First-principles data

PBEsol predicts that In2YLaO6 (space group Pmn21) has a calculated energy gap of 2.8 eV.